Simulation summary

According to DFT (r2SCAN), Na2Pb2S3 [C2/m] (+1.5% uniaxial strain along [001], other dimensions held) has an average nearest-neighbor distance of 2.693 angstrom, a smallest first-neighbour distance of sulfur of 2.673 angstrom and a distance from sulfur to the furthest atom in its first coordination sphere of 3.064 angstrom.

According to DFT (r2SCAN), YPd2As2 [P-3m1] (on the lattice of YCu2As2) has an average nearest-neighbor distance of 2.540 angstrom and an average Pd-site bond length (4 nearest neighbors) of 2.469 angstrom.

According to hybrid DFT (HSE06), ZnLaPO [R-3m, no. 166] (uniaxial ε_[11-20] = -4.5%, ε_⊥ = 0) has an average nearest-neighbor distance of 2.370 angstrom, a smallest first-neighbour distance of zinc of 2.379 angstrom and a distance from zinc to the furthest atom in its first coordination sphere of 2.521 angstrom.

According to DFT (r2SCAN), AuFrSe [Cmcm, no. 63] (fixed FrAuS cell) has an average nearest-neighbor distance of 2.812 angstrom and an average Se-site bond length (2 nearest neighbors) of 2.448 angstrom.

According to DFT (r2SCAN), molybdenum dinitride [P63/mmc, no. 194] (uniaxial ε_[11-20] = +2.4%, ε_⊥ = 0) has an average nearest-neighbor distance of 1.622 angstrom, a smallest first-neighbour distance of nitrogen of 1.387 angstrom and a distance from nitrogen to the furthest atom in its first coordination sphere of 1.387 angstrom.

According to DFT (r2SCAN), AuBa2 [P-3m1, no. 164] (strained +3% in shear between [11-20] and [0001]) has an average nearest-neighbor distance of 3.262 angstrom, a smallest first-neighbour distance of gold of 3.262 angstrom and a distance from gold to the furthest atom in its first coordination sphere of 3.276 angstrom.

At the DFT (r2SCAN) level, CuSi2P3 [Imm2, no. 44] (-3% (100) biaxial strain, out-of-plane dimension fixed) shows an average nearest-neighbor distance of 2.188 angstrom, a smallest first-neighbour distance of copper of 2.206 angstrom and a distance from copper to the furthest atom in its first coordination sphere of 2.208 angstrom.

According to DFT (r2SCAN), scheelite lutetium vanadate (+1% (110) biaxial strain, out-of-plane dimension fixed) has an average nearest-neighbor distance of 1.824 angstrom, a smallest first-neighbour distance of vanadium of 1.726 angstrom and a distance from vanadium to the furthest atom in its first coordination sphere of 1.730 angstrom.